Calculated properties

At the RPA@PBEsol//r2SCAN+rVV10 level, the reaction HF(g) → HF(surface, split or whole) on hydroxylated m-HfO2(-111) with singly coordinated and bridging OH at 2.3 and 2.3 per nm² respectively, after HF adsorption of 6.1 per nm² (surface unit cell of 1.31 nm²) (remark: not checked against measurements; a rebuilt layer, which a real surface needn't reach) shows a mean reaction energy (from zero up to this coverage) of -1.46 eV.
At the r2SCAN+rVV10 level, the reaction H(g) → H(surface) on Si(111):H (one H atop each top-layer Si atom) at an added H coverage of 5.2 per nm² (surface unit cell of 1.15 nm²) (remark: this method missed its lab check on metals; a rebuilt layer, which a real surface needn't reach) shows a mean reaction energy (from zero up to this coverage) of -2.24 eV.